Calculated properties

Cd3BeO4 [Pmn21] by DFT-r2SCAN → lattice thermal conductivity κ<sub>a</sub> at 300 K from r2SCAN BTE calculations 4.83 W m⁻¹ K⁻¹, lattice thermal conductivity along the b axis at 300 K (BTE, r2SCAN) 3.84 W m⁻¹ K⁻¹, r2SCAN BTE lattice thermal conductivity along c at 300 K 5.69 W m⁻¹ K⁻¹, MFP below which phonons contribute 50% of κ<sub>lat</sub> at 300 K (r²SCAN, BTE) 32.5 nm, average lattice thermal conductivity κ<sub>L</sub> at 300 K without isotope scattering (Boltzmann transport equation, r2SCAN) 4.87 W m⁻¹ K⁻¹, four-phonon contribution to the total scattering rate of heat-carrying phonons at 300 K (BTE, r2SCAN) 12.2 %
Na<sub>2</sub>PtC<sub>2</sub> [P-3m1, no. 164] by r2SCAN+rVV10 → lattice thermal conductivity κ<sub>a</sub> at 300 K from r2SCAN BTE calculations 2.33 W m⁻¹ K⁻¹, lattice thermal conductivity along the b axis at 300 K (BTE, r2SCAN) 2.33 W m⁻¹ K⁻¹, r2SCAN BTE lattice thermal conductivity along c at 300 K 22.79 W m⁻¹ K⁻¹, MFP below which phonons contribute 50% of κ<sub>lat</sub> at 300 K (r²SCAN, BTE) 39.3 nm, average lattice thermal conductivity κ<sub>L</sub> at 300 K without isotope scattering (Boltzmann transport equation, r2SCAN) 9.20 W m⁻¹ K⁻¹, four-phonon contribution to the total scattering rate of heat-carrying phonons at 300 K (BTE, r2SCAN) 17.5 %
MgSnP<sub>2</sub> [I-42d, no. 122] by DFT-r2SCAN → lattice thermal conductivity κ<sub>a</sub> at 300 K from r2SCAN BTE calculations 18.48 W m⁻¹ K⁻¹, lattice thermal conductivity along the b axis at 300 K (BTE, r2SCAN) 18.48 W m⁻¹ K⁻¹, r2SCAN BTE lattice thermal conductivity along c at 300 K 21.48 W m⁻¹ K⁻¹, MFP below which phonons contribute 50% of κ<sub>lat</sub> at 300 K (r²SCAN, BTE) 255.6 nm, average lattice thermal conductivity κ<sub>L</sub> at 300 K without isotope scattering (Boltzmann transport equation, r2SCAN) 20.65 W m⁻¹ K⁻¹, four-phonon contribution to the total scattering rate of heat-carrying phonons at 300 K (BTE, r2SCAN) 7.6 %
NiInCr<sub>4</sub>Se<sub>8</sub> [F-43m, no. 216] by DFT-r2SCAN (remark: without scattering by spins) → lattice thermal conductivity κ<sub>a</sub> at 300 K from r2SCAN BTE calculations 8.36 W m⁻¹ K⁻¹, lattice thermal conductivity along the b axis at 300 K (BTE, r2SCAN) 8.36 W m⁻¹ K⁻¹, r2SCAN BTE lattice thermal conductivity along c at 300 K 8.36 W m⁻¹ K⁻¹, average lattice thermal conductivity κ<sub>L</sub> at 300 K without isotope scattering (Boltzmann transport equation, r2SCAN) 8.54 W m⁻¹ K⁻¹, largest eigenvalue of κ<sub>lat</sub> (r2SCAN, phonon BTE, T = 300 K) 8.36 W m⁻¹ K⁻¹
LuGaO<sub>3</sub> [P6<sub>3</sub>cm, no. 185] by DFT-r2SCAN → lattice thermal conductivity κ<sub>a</sub> at 300 K from r2SCAN BTE calculations 14.31 W m⁻¹ K⁻¹, lattice thermal conductivity along the b axis at 300 K (BTE, r2SCAN) 14.31 W m⁻¹ K⁻¹, r2SCAN BTE lattice thermal conductivity along c at 300 K 17.25 W m⁻¹ K⁻¹, MFP below which phonons contribute 50% of κ<sub>lat</sub> at 300 K (r²SCAN, BTE) 141.9 nm, average lattice thermal conductivity κ<sub>L</sub> at 300 K without isotope scattering (Boltzmann transport equation, r2SCAN) 15.32 W m⁻¹ K⁻¹, four-phonon contribution to the total scattering rate of heat-carrying phonons at 300 K (BTE, r2SCAN) 3.2 %
pyrochlore yttrium pyrogermanate by DFT-r2SCAN → lattice thermal conductivity κ<sub>a</sub> at 300 K from r2SCAN BTE calculations 7.83 W m⁻¹ K⁻¹, lattice thermal conductivity along the b axis at 300 K (BTE, r2SCAN) 7.83 W m⁻¹ K⁻¹, r2SCAN BTE lattice thermal conductivity along c at 300 K 7.83 W m⁻¹ K⁻¹, MFP below which phonons contribute 50% of κ<sub>lat</sub> at 300 K (r²SCAN, BTE) 56.3 nm, average lattice thermal conductivity κ<sub>L</sub> at 300 K without isotope scattering (Boltzmann transport equation, r2SCAN) 7.89 W m⁻¹ K⁻¹, four-phonon contribution to the total scattering rate of heat-carrying phonons at 300 K (BTE, r2SCAN) 6.0 %
ordered Sc<sub>0.25</sub>Ga<sub>0.75</sub>N [Cm, no. 8] by DFT-r2SCAN → lattice thermal conductivity κ<sub>a</sub> at 300 K from r2SCAN BTE calculations 61.91 W m⁻¹ K⁻¹, lattice thermal conductivity along the b axis at 300 K (BTE, r2SCAN) 80.80 W m⁻¹ K⁻¹, r2SCAN BTE lattice thermal conductivity along c at 300 K 58.42 W m⁻¹ K⁻¹, MFP below which phonons contribute 50% of κ<sub>lat</sub> at 300 K (r²SCAN, BTE) 159.4 nm, average lattice thermal conductivity κ<sub>L</sub> at 300 K without isotope scattering (Boltzmann transport equation, r2SCAN) 69.79 W m⁻¹ K⁻¹, four-phonon contribution to the total scattering rate of heat-carrying phonons at 300 K (BTE, r2SCAN) 3.0 %
HgIn2O4 [Fd-3m] by DFT-r2SCAN → lattice thermal conductivity κ<sub>a</sub> at 300 K from r2SCAN BTE calculations 4.30 W m⁻¹ K⁻¹, lattice thermal conductivity along the b axis at 300 K (BTE, r2SCAN) 4.30 W m⁻¹ K⁻¹, r2SCAN BTE lattice thermal conductivity along c at 300 K 4.30 W m⁻¹ K⁻¹, MFP below which phonons contribute 50% of κ<sub>lat</sub> at 300 K (r²SCAN, BTE) 8.5 nm, average lattice thermal conductivity κ<sub>L</sub> at 300 K without isotope scattering (Boltzmann transport equation, r2SCAN) 4.31 W m⁻¹ K⁻¹, four-phonon contribution to the total scattering rate of heat-carrying phonons at 300 K (BTE, r2SCAN) 7.9 %
chalcopyrite CdGeP2 [I-42d] by r2SCAN+rVV10 → lattice thermal conductivity κ<sub>a</sub> at 300 K from r2SCAN BTE calculations 14.25 W m⁻¹ K⁻¹, lattice thermal conductivity along the b axis at 300 K (BTE, r2SCAN) 14.25 W m⁻¹ K⁻¹, r2SCAN BTE lattice thermal conductivity along c at 300 K 13.67 W m⁻¹ K⁻¹, MFP below which phonons contribute 50% of κ<sub>lat</sub> at 300 K (r²SCAN, BTE) 322.2 nm, average lattice thermal conductivity κ<sub>L</sub> at 300 K without isotope scattering (Boltzmann transport equation, r2SCAN) 14.58 W m⁻¹ K⁻¹, four-phonon contribution to the total scattering rate of heat-carrying phonons at 300 K (BTE, r2SCAN) 12.7 %; vs experimental value: thermal conductivity 11 W/(m K) (chalcopyrite, 300 K), thermal conductivity 11 W/(m K) (298 K)
BaBi2O6 [P-31m] by DFT-r2SCAN → lattice thermal conductivity κ<sub>a</sub> at 300 K from r2SCAN BTE calculations 4.95 W m⁻¹ K⁻¹, lattice thermal conductivity along the b axis at 300 K (BTE, r2SCAN) 4.95 W m⁻¹ K⁻¹, r2SCAN BTE lattice thermal conductivity along c at 300 K 2.61 W m⁻¹ K⁻¹, MFP below which phonons contribute 50% of κ<sub>lat</sub> at 300 K (r²SCAN, BTE) 22.1 nm, average lattice thermal conductivity κ<sub>L</sub> at 300 K without isotope scattering (Boltzmann transport equation, r2SCAN) 4.18 W m⁻¹ K⁻¹, four-phonon contribution to the total scattering rate of heat-carrying phonons at 300 K (BTE, r2SCAN) 6.5 %
Hg<sub>3</sub>BeSe<sub>4</sub> [P-43m, no. 215] by DFT-r2SCAN → lattice thermal conductivity κ<sub>a</sub> at 300 K from r2SCAN BTE calculations 0.86 W m⁻¹ K⁻¹, lattice thermal conductivity along the b axis at 300 K (BTE, r2SCAN) 0.86 W m⁻¹ K⁻¹, r2SCAN BTE lattice thermal conductivity along c at 300 K 0.86 W m⁻¹ K⁻¹, MFP below which phonons contribute 50% of κ<sub>lat</sub> at 300 K (r²SCAN, BTE) 33.9 nm, average lattice thermal conductivity κ<sub>L</sub> at 300 K without isotope scattering (Boltzmann transport equation, r2SCAN) 0.86 W m⁻¹ K⁻¹, four-phonon contribution to the total scattering rate of heat-carrying phonons at 300 K (BTE, r2SCAN) 37.4 %
CdAlSbTe [R3m] by DFT-r2SCAN → lattice thermal conductivity κ<sub>a</sub> at 300 K from r2SCAN BTE calculations 9.79 W m⁻¹ K⁻¹, lattice thermal conductivity along the b axis at 300 K (BTE, r2SCAN) 9.79 W m⁻¹ K⁻¹, r2SCAN BTE lattice thermal conductivity along c at 300 K 7.00 W m⁻¹ K⁻¹, MFP below which phonons contribute 50% of κ<sub>lat</sub> at 300 K (r²SCAN, BTE) 60.9 nm, average lattice thermal conductivity κ<sub>L</sub> at 300 K without isotope scattering (Boltzmann transport equation, r2SCAN) 9.04 W m⁻¹ K⁻¹, four-phonon contribution to the total scattering rate of heat-carrying phonons at 300 K (BTE, r2SCAN) 20.0 %